Calculated properties

At the RPBE level, diffusion of the Si self-interstitial along the coincidence interface of Si-terminated CoSi2(111) with Ta-terminated WC-type TaN(0001) (matched at 7:12 surface cells, rotated by 10.9°, TaN strained by -2.2% and -2.2%) (remark: the same calculation in r2SCAN missed its lab check; an idealized interface; may depend on the cell's width; the defect's lowest form includes an antisite, and might come apart) shows an energy change on moving the defect from bulk CoSi₂ to the boundary (negative if energetically favourable) of -0.94 eV. At the RPBE level, diffusion of the Si self-interstitial along the coincidence interface of Si-terminated CoSi2(111) with N-terminated wurtzite AlN(000-1) (matched at 9:13 surface cells, rotated by 13.9°, AlN strained by 0.7% and 0.7%) (remark: the same calculation in r2SCAN missed its lab check; an idealized interface; the defect's lowest form includes an antisite, and might come apart) shows an energy change on moving the defect from bulk CoSi₂ to the boundary (negative if energetically favourable) of -1.89 eV. At the DFT-r2SCAN level, diffusion of the Co vacancy along the Σ5 (310)[001] symmetric tilt grain boundary in fluorite CoSi2 (remark: not checked against measurements) shows an energy change on moving the defect from bulk CoSi₂ to the boundary (negative if energetically favourable) of -1.35 eV. According to RPBE, diffusion of the Co self-interstitial along the coincidence interface of Si-terminated CoSi2(111) with Ru(0001) (matched at 7:13 surface cells, rotated by 5.2°, Ru strained by 2% and 2%) (remark: the same calculation in r2SCAN missed its lab check; an idealized interface) has an energy change on moving the defect from bulk CoSi₂ to the boundary (negative if energetically favourable) of -0.39 eV. At the RPBE+D4 level, diffusion of the Co vacancy along the coincidence interface of Si-terminated CoSi2(111) with two sheets of graphene (matched at 3:7 surface cells, rotated by 10.9°, graphene strained by 0.1% and 0.1%) (remark: the same calculation in r2SCAN missed its lab check; an idealized interface; its dispersion energy is unsure) shows an energy change on moving the defect from bulk CoSi₂ to the boundary (negative if energetically favourable) of -0.32 eV. At the RPBE level, diffusion of the Si self-interstitial along the coincidence interface of Si-terminated CoSi2(111) with β-Si3N4(0001) (matched at 4:1 surface cells, rotated by 0°, Si3N4 strained by -1.2% and -1.2%) (remark: the same calculation in r2SCAN missed its lab check; an idealized interface; the defect's lowest form includes an antisite, and might come apart) shows an energy change on moving the defect from bulk CoSi₂ to the boundary (negative if energetically favourable) of -0.59 eV. At the DFT-r2SCAN level, diffusion of the Si vacancy along the coincidence interface of Si-terminated CoSi2(111) with bcc Ta(110) (matched at 5:8 surface cells, rotated by 24.7°, Ta strained by 0.5% and -1.5%) (remark: this method missed its lab check; an idealized interface) shows an energy change on moving the defect from bulk CoSi₂ to the boundary (negative if energetically favourable) of -1.55 eV. According to DFT-r2SCAN, diffusion of the Si vacancy along the coincidence interface of Si-terminated CoSi2(111) with Si-terminated 3C-SiC(111) (matched at 9:13 surface cells, rotated by 13.9°, SiC strained by 1.5% and 1.5%) (remark: this method missed its lab check; an idealized interface) has an energy change on moving the defect from bulk CoSi₂ to the boundary (negative if energetically favourable) of -0.82 eV.